anatase TiO2(001) with a terminal hydroxyl coverage of 4.7 OH/nm², reaction O-H* + O-Ti(OtBu)3* → (O)2Ti(OtBu)2* + tBuOH (later ligand exchange; following O-H* + Ti(OtBu)4 → O-Ti(OtBu)3* + tBuOH; the grafted Ti is bonded to one O and one OH of the surface), 1.28 nm² cell
functional: rev-vdW-DF2//r²SCAN+rVV10
remark: r2SCAN+rVV10 missed its lab check on barriers; the path ends above the lowest product, and the step's own rise may be far lower
energetic span δE, max(Ej − Ei) with state j after state i, desorption included: 1.42 eV